Computed values

polar Pca2_1 Hf₀.₅Zr₀.₅O₂(001) slab between the (0001) faces of two ruthenium electrodes shorted together, 8 cation planes thick, ordered alloy, hcp Ru strained to fit the film, abrupt single-domain model, polarization counted from cubic fluorite, at the interface that the polarization points toward
functional: r2SCAN+rVV10
remark: not checked against measurements; the electrode is strained by up to 5.9%
d(outermost film cations–first electrode plane): 2.54 Å
intralayer buckling of the electrode's 1st layer: 0.29 Å
Bader charge per unit area of the electrode half nearer the interface: -1.41 e/nm²
average atoms-in-molecules (AIM) charge q(O) of the film's outermost oxygen: -1.24 e
signed distance from the film's outermost cation plane to its outermost oxygen atom (outward positive): 0.47 Å

heavily doped GaAs (F-43m) with 3.7% substitution of Ga by Ge ([Ge] = 8.1×10²⁰ cm⁻³), periodic array of neutral dopants, at the undoped r2SCAN lattice, no spin-orbit coupling
functional: HSE06 on r2SCAN geometries
remark: not checked against measurements
L-valley energy relative to the conduction band minimum in the undoped host: 0.405 eV

gaseous WCl2(OH), name: dichloro(hydroxo)tungsten
functional: PBE0-D3(BJ)//ωB97X-D3(BJ)
remark: not checked against measurements
VIE: 8.25 eV
vertical electron affinity EA_v: 1.03 eV

H-transfer step from adsorbed CH₂CH₂OH to the Ir(111) surface, CH₂CH₂OH* → CHCH₂OH* + H*
functional: harmonic transition-state theory on RPBE//rev-vdW-DF2
base-10 logarithm of the forward reaction rate constant in s⁻¹ at 200 °C: 8.3
base-10 logarithm of the forward reaction rate constant in s⁻¹ at 300 °C: 9.2
base-10 logarithm of the forward reaction rate constant in s⁻¹ at 400 °C: 9.7
log₁₀(k_−1/s⁻¹), reverse step, per site with θ = 1 for each reacting adsorbate, T = 300 °C: 7.7

removal of OH from gaseous ZrCl₂(OH)₂ to leave ZrCl₂(OH)
functional: ωB97M-V//ωB97X-D3(BJ)
remark: not checked against measurements
ΔE_diss(0 K): 5.37 eV

a-InGaZnO (In:Ga:Zn = 1:4:1), O atom (bonded to 1 In and 2 Ga; 3.11 Å from the defect) at an O vacancy (charge 0; the missing O was bonded to 1 In and 2 Ga; nearest metals Ga at 1.3 Å, Ga at 1.7 Å, In at 2.5 Å, Ga at 3.1 Å and Ga at 3.4 Å)
functional: r²SCAN
remark: not checked against measurements; a learned potential made the glass; with the core hole its sign may differ
O 1s binding energy shift in the initial-state approximation, relative to the O mean in the pristine film: -0.34 eV
change in the atom's initial-state O 1s binding energy on introducing the defect: -0.06 eV

ceria (CeO₂) [Fm3̄m], point defect Hᵢ
functional: DD-RSH-CAM
remark: r2SCAN misplaces the host's 4f levels; not checked against measurements
(+1/0) donor level above the valence band: 3.36 eV
(+1/0) donor level below the conduction band: 1.78 eV

gas-phase dissociation SiMe3(tBu) → SiMe2(tBu) + CH3
functional: PBE0-D3(BJ)//ωB97X-D3(BJ)
remark: not checked against measurements
ΔE_diss(0 K): 3.78 eV

first saddle point on the reaction path for Ga–As bond breaking by water with NH₃ assistance in the water-solvated GaAs model cluster Ga(OH)₂(H₂O)-AsH₂, 3 further explicit waters, etchant at 1 mol/L, hydrolysis; at this point: H transfer
functional: ωB97M-V/SMD//B3LYP-D4
Wiberg index of the scissile Ga–As bond to the leaving group: 0.76
intrinsic atomic orbital partial charge on the central gallium atom: 1.15 e
IAO partial charge of the leaving arsenic atom: 0.23 e

scission of surface-bound OCHNCHC(O)O into surface-bound CHNCHO and CO₂ on Cu(111)
functional: harmonic transition-state theory on r2SCAN+rVV10//rev-vdW-DF2
remark: the same calculation in rev-vdW-DF2 missed its lab check on barriers
base-10 logarithm of the forward reaction rate constant in s⁻¹ at 200 °C: 2.6
base-10 logarithm of the forward reaction rate constant in s⁻¹ at 300 °C: 4.7
base-10 logarithm of the forward reaction rate constant in s⁻¹ at 400 °C: 6.2
log₁₀(k_−1/s⁻¹), reverse step, per site with θ = 1 for each reacting adsorbate, T = 300 °C: 8.0

bare CoSi2(111), ending in a Si-Co-Si trilayer, O atom (bonded to H and C) of intact adsorbed EtCOOH, coverage 0.91 per nm²
functional: r2SCAN on r2SCAN+rVV10 geometries
remark: at best metastable, as a reacted form is lower
initial-state Bader charge of O (no core hole): -1.24 e
Bader atomic charge q(O) in the core-hole final state, hole charge counted: -0.79 e
increase in the adsorbate's Bader electron population with the core hole (an overestimate of the charge transfer): 0.75

gas-phase dissociative ionization e⁻ + FeCpH(CO) → FeH(CO)⁺ + Cp + 2 e⁻
functional: B2GP-PLYP-D3(BJ)//ωB97X-D3(BJ)
remark: not checked against measurements
thermochemical threshold Eth(0 K): 11.11 eV

OH-terminated amorphous SiO₂ (4.1 OH nm⁻²), band of the bend of OH bonded to Si (the highest in wavenumber of 4 such; one mode per cell), 1.5 nm² cell
functional: rev-vdW-DF2
remark: not checked against measurements; one small patch, and a learned potential made the glass
IR band intensity per simulation cell (electric field along the surface normal): 24 km/mol

Re [P6₃/mmc], shear displacement of 1/3[11̄00] across the (0001) slip plane, under 2% compressive biaxial strain in the plane
functional: RPBE on r2SCAN geometries
remark: not checked against measurements
γus (normal relaxation only): 716 mJ/m²
generalized stacking fault energy (GSFE) at the end of the slip path, relaxed only normal to the fault plane: 202 mJ/m²

H-transfer step from adsorbed BHOH to the Mo(110) surface, BHOH* → BOH* + H*
functional: rev-vdW-DF2
remark: not checked against measurements
ΔE of reaction with adsorbates at infinite separation: -0.16 eV

a-InGaZnO₄ (cooling rate 270 K/ps), Ga atom (bonded to 4 O at 1.82 to 1.89 Å), defect-free, quenched sample 2
functional: LAK on r2SCAN geometries
remark: such values missed their lab check; a learned potential made the glass
⁷¹Ga quadrupole coupling constant (C_Q): 15.0 MHz

CO2 adsorbed on a free monolayer of MoS2, coverage 0.72 per nm², intact
functional: HSE06-D3//r2SCAN+rVV10
remark: not checked against measurements
adsorption energy, negative when adsorption is favourable: -0.22 eV

aqueous ligand exchange reaction [SnF₄(OH)₂]²⁻ + HF → [SnF₅(OH)]²⁻ + H₂O
functional: r2SCAN-D4/SMD//B3LYP-D4 with 12 explicit outer waters
remark: not checked against measurements, and ωB97M-V/SMD's mean absolute error on binding constants is 1.8 log units
log_10 K (25 °C): 3.8

amorphous Si₃N₄, surface groups: 4.3 NH₂/nm² + 4.3 NH/nm², C6H6 adsorbed, 1.16 nm² cell
functional: r2SCAN+rVV10
remark: not checked against measurements; one patch of a glass that a learned potential made; the slab has a lower form
molecular adsorption energy, E(surface + molecule) − E(surface) − E(molecule): -0.53 eV

1T-HfS2 [P-3m1], interstitial Zn, with the pure elements as reservoirs
functional: r2SCAN+rVV10 with HSE06 band edges
remark: a lower state may be missing; not checked against measurements
formation energy with the Fermi level at midgap: -0.71 eV
equilibrium charge state for a mid-gap Fermi level: 2 e

amorphous In-Ga-Zn oxide (In:Ga:Zn = 2:1:3), In atom (neighbours O at 2.08, 2.15, 2.23 and 2.43 Å; H at 2.02 Å; nearest metal Zn at 3.04 Å; 2.02 Å from the defect) at an O vacancy holding one H (charge 0; as H on metal; the missing O was bonded to 2 In and 1 Zn; nearest metals Zn at 1.8 Å, In at 2.1 Å, In at 2.3 Å, In at 3.4 Å and Zn at 3.4 Å)
functional: LAK on r2SCAN geometries
remark: a learned potential made the glass; it may ionize in a larger cell; this form is never the stable one in HSE06
l = 0 component of the spin population in the atom's PAW augmentation sphere: 0.056 electrons
p spin population ρp inside the atom's PAW sphere: 0.041 electrons
d-projected spin population within the atomic PAW sphere: 0.007 electrons

intermediate 1 in the scission of the Si-Sn bond of SiGeSn (cluster model SiH₃-SnH₃) by HF in an aqueous medium, 3 further explicit waters, etchant at 1 mol/L, associative path; at this point: adduct
functional: ωB97M-V/SMD//B3LYP-D4
Wiberg index of the scissile Si–Sn bond to the leaving group: 0.72
intrinsic atomic orbital partial charge on the central silicon atom: 0.71 e
IAO partial charge of the leaving tin atom: 0.19 e
Wiberg bond index of the newly formed Si–F bond: 0.33

amorphous ternary oxide containing indium and gallium in a mole ratio of 1 to 2, O atom (bonded to 1 In and 2 Ga; 2.61 Å from the defect) at interstitial H (charge +1; as a hydroxyl; nearest metals Ga at 2.4 Å, Ga at 2.4 Å, Ga at 2.7 Å, Ga at 2.8 Å and Ga at 3.0 Å)
functional: HSE06 on r2SCAN geometries
remark: such values missed their lab check; a learned potential made the glass; includes a lasting rearrangement of the glass
¹⁷O QCC (C_Q): 5.31 MHz

gaseous Ir(C5Me5), name: (pentamethylcyclopentadienyl)iridium
functional: ωB97X-D3(BJ)
remark: a ground state's spin is unsure
ZPE correction: 6.041 eV

gaseous Pt(CO), name: carbonylplatinum
functional: B2GP-PLYP-D3(BJ)//ωB97X-D3(BJ)
remark: this method's mean absolute error is over its lab check's limit
adiabatic IP: 9.35 eV

amorphous Si2N2O, reaction Si-N + HF → Si-F + H-N of one molecule with one Si-N bond, at one 1.75 Å bond picked as typical, with the attacked Si bonded to 4 N, and the leaving N to 3 Si at angles of 109° and 121° to the bond
functional: transition-state theory on r2SCAN+rVV10
remark: not checked against measurements; a learned potential made the glass; may be several orders of magnitude too high; the attacked bond doesn't fully break; no tunnelling or back reaction
decadic logarithm of the rate coefficient in s⁻¹ for a molecule in the site neighbouring the bond at 25 °C: -18.7
log₁₀ k_eff (effective rate per bond in s⁻¹, equilibrium with 1 bar gas, 25 °C): -19.3

clean α-Al₂O₃(0001) surface, surface Al atom (bonded to 5 O; 0.7 Å below the adsorbate-free surface's top heavy atom) beside intact adsorbed MgCp2, coverage 0.73 per nm²
functional: r2SCAN ΔSCF on r2SCAN+rVV10 geometries
remark: its lab check passed, but had no case like this; partly dissociated, with a bond stretched by over 18%; its calibration, in a metal, may not carry over
Al 2p3/2 binding energy (referenced to the vacuum level of the adsorbate-free surface, calibrated to one measured line): 78.52 eV

two-atom system of uncharged Cl and Lu in free space, lowest electronic state found, classical scattering by the repulsive part of the potential, by centre-of-mass energy
functional: scalar-relativistic PBE0
remark: not checked against measurements
σm at 100 eV: 4.14 Å²
σm at 300 eV: 2.52 Å²
σm at 1000 eV: 1.33 Å²
σm at 3000 eV: 0.687 Å²

freestanding Hf₀.₅Zr₀.₅O₂ membrane with (111) faces and 4 cation layers, derived from the polar oIII polymorph (Pca2_1), polar axis c, Hf and Zr in alternate planes, bare
functional: one-shot HSE06 on r2SCAN+rVV10 orbitals and geometries
remark: not checked against measurements; includes the effect of the field from its faces' net charge
surface excess energy per unit area relative to the parent crystal, averaged over both sides: 1.269 J m⁻²
E − E(bulk monoclinic P21/c): 515.5 meV per cation

TiN(111), with a full layer of O in the places of the next N, and H on one O in three, reaction O-H* + Hf(NMe2)4 → O-Hf(NMe2)3* + HNMe2 (first ligand exchange), 0.93 nm² cell
functional: r2SCAN+rVV10
remark: not checked against measurements; other bonds change too
energy change on going from the separated reactants to the separated products: -3.21 eV
ΔE_rxn from the separated reactants to the adsorbed products, prior to desorption: -3.06 eV

gaseous SnH2Et, name: ethyldihydridotin
functional: r2SCAN-D4//ωB97X-D3(BJ)
remark: not checked against measurements
VIE: 7.80 eV
adiabatic IP: 7.11 eV
vertical electron affinity EA_v: 1.07 eV
EA (adiabatic): 1.71 eV
anion vertical detachment energy: 2.05 eV

anatase TiO₂ supercell of 8 formula units with 2 Ti replaced by La and 1 O vacancy, lowest arrangement found, stress-free, space group P1, the ideal anatase cell's axes a ≤ b
functional: PBEsol on r2SCAN+rVV10 geometries
remark: not checked against measurements; the anatase cell is probably only metastable; the anatase cell is partly reconstructed
a-axis Born effective charge averaged over the O atoms: -2.79 e
average Born effective charge of O along the b axis: -2.48 e
⟨Z*cc⟩ of O: -2.52 e